First-principles data

initially clean α-Al2O3(0001) surface with 0.7 O atoms per nm² each replaced by 2 F, in-plane supercell area: 1.37 nm2 / r2SCAN+rVV10 / average Bader charge on added F atoms coordinated to 1 Al: -0.89 e / average F–Al bond length of added F bonded to 1 Al: 1.650 angstrom
initially bare NiAl(110), after adsorbing 13.0 Cl per nm², 0.92 nm² cell / r2SCAN+rVV10 (remark: a rebuilt layer, which a real surface needn't reach) / average Bader charge on added Cl atoms coordinated to 1 Al: -0.81 e / average Cl–Al bond length of added Cl bonded to 1 Al: 2.086 angstrom
initially clean Al(111) after adsorption of 10.9 F atoms per nm², in-plane supercell area: 0.83 nm2 / r2SCAN+rVV10 (remark: a rebuilt layer, which a real surface needn't reach) / average Bader charge of added F bonded to 2 Al, at least one of which lies more than 0.6 Å above it: -0.95 e / ⟨d(F–Al)⟩ for added F with 2-fold Al coordination and at least one bonded Al more than 0.6 Å above it: 1.838 angstrom
initially clean AlN(10-10) with 6.5 adsorbed HF molecules per nm², in-plane supercell area: 0.93 nm2 / r2SCAN+rVV10 / average Bader charge on added H atoms coordinated to 1 N: 0.43 e / average H–N bond length of added H bonded to 1 N: 1.027 angstrom
initially bare α-quartz SiO2(0001), closed by siloxane bridges, after adsorbing 7.0 HBr per nm², 1.44 nm² cell / r2SCAN+rVV10 (remark: a rebuilt layer, which a real surface needn't reach) / average Bader charge on added Br atoms coordinated to 1 Si: -0.70 e / average Br–Si bond length of added Br bonded to 1 Si: 2.214 angstrom
Si(111), with one H on each top Si atom, after replacing 7.8 H per nm² by Cl, 1.15 nm² cell / r2SCAN+rVV10 / average Bader charge on added Cl atoms coordinated to 1 Si: -0.75 e / average Cl–Si bond length of added Cl bonded to 1 Si: 2.062 angstrom
initially bare monoclinic ZrO2 (-111) surface at a HBr coverage of 6.8 nm⁻², in-plane supercell area: 1.33 nm2 / r2SCAN+rVV10 (remark: a rebuilt layer, which a real surface needn't reach) / average Bader charge on added H atoms coordinated to 1 O: 0.61 e / average H–O bond length of added H bonded to 1 O: 0.994 angstrom
originally pristine β-phase Si3N4(10-10) surface that has adsorbed 3.0 HCl per square nanometer, in-plane supercell area: 1.32 nm2 / r2SCAN+rVV10 (remark: a rebuilt layer, which a real surface needn't reach) / average Bader charge on added Cl atoms coordinated to 1 Si: -0.79 e / average Cl–Si bond length of added Cl bonded to 1 Si: 2.051 angstrom